| crystal | symmetry | case | method | calculated band-gap energy [eV] |
|---|---|---|---|---|
| AgBaMg | I4/mmm, #139 | (100) facet, 7.1 Å thick | PBEsol | 0.00 |
| In<sub>2</sub>LaRh | Cmcm, #63 | (001) facet, 15.8 Å thick | r2SCAN | 0.00 |
| BaGa<sub>2</sub>Ni | R-3m, #166 | (10-10) facet, 7.2 Å thick | BEEF-vdW | 0.00 |
| Se<sub>4</sub>TeZr | C2/m, #12 | nanosheet, 1 monolayer | r2SCAN+rVV10 | 1.15 |